[r2SCAN meta-GGA] diamond-cubic Ge, Bi(Ge)-Al(Ge) complex, 0 charge state, lattice parameters fixed at experimental values: Ge Bader charge (mean of 3 atoms, 3.0 Å from defect centre) = -0.51 e, Ge Bader charge (mean of 3 atoms, 3.4 Å from defect centre) = -0.02 e, Ge Bader charge (mean of 5 atoms, 4.2 Å from defect centre) = 0.01 e, Ge Bader charge (mean of 3 atoms, 4.9 Å from defect centre) = 0.00 e
[r²SCAN on r²SCAN+rVV10 geometries] p(2×2) asymmetric-dimer phase of clean Si0.5Ge0.5(100), surface Ge atom (bonded to 3 Si, and to C of the adsorbate; 0.5 Å below the adsorbate-free surface's top heavy atom) beside intact adsorbed RuCp2, adsorbed at a surface density of 0.82 × 10¹⁴ per cm² (remark: one random arrangement of the alloy; partly dissociated, with a bond stretched by over 18%): Bader effective charge of germanium in the ground state = 0.04 e, QTAIM charge of Ge in the presence of the core hole, including the hole's charge = -0.55 e
[r2SCAN meta-GGA] Pd2Si (palladium silicide) (space group P-62m, no. 189), Ge(i) center: partial charge on germanium from Bader analysis = 0.37 e, μ(Ge) = 0 μ_B, Ω_rel = 18.2 Å³, shortest germanium-palladium distance = 2.40 Å, shortest germanium-silicon distance = 2.82 Å
[r2SCAN meta-GGA] excess Ge atom dissolved in methylated organosilicate (SiCOH), one –CH3 per Si, q = 0 e, averaged over the simulation cells (remark: the glass is a bond-switching model): q_Bader(Ge) at the starting point of migration = 1.25 e, net spin moment at the start of migration = 0.0 μ_B, closest-atom distance from Ge at the starting site for migration = 1.55 Å, strain energy of the amorphous host at the initial state of the hop = 8.21 eV
[r2SCAN meta-GGA] extra Ge atom in amorphous sp²-bonded BN, q = 0 e, averaged over the simulation cells (remark: the glass is a bond-switching model): Bader charge of Ge at the transition state of migration = 1.07 e, total magnetisation at the diffusion saddle point = 0.0 μ_B, shortest interatomic distance to Ge at the migration transition state = 2.05 Å, glass strain energy at the top of the migration barrier = 1.80 eV
[r2SCAN meta-GGA] Ta4N3 (tantalum nitride) (space group I4/mmm, no. 139), Ge(N) center, NaCl-type lattice with ordered vacancies, most favourable of the nonequivalent sites: partial charge on germanium from Bader analysis = -1.43 e, μ(Ge) = 0 μ_B, Ω_rel = 14.2 Å³, shortest germanium-tantalum distance = 2.40 Å, shortest germanium-nitrogen distance = 3.09 Å
[r2SCAN meta-GGA] hexagonal La2O3, Ge(La)-F(O) complex, charge 0, on the O site with 4 La at 2.37 to 2.45 Å, atom: Ge with 3 O at 1.91 to 2.06 Å, part of the defect: ground-state partial charge on germanium from Bader analysis = 1.23 e